Simulation summary

## tetragonal InZn$_{2}$FeN (P4/mmm)
rMGGAC results
remark: not the ground state
DOS near E$_{F}$ (about ±0.2 eV): 0.587 states/eV per atom
spin polarisation in the vicinity of the Fermi level: -20.74 %
highest spin moment of any atom: 2.679 Bohr magnetons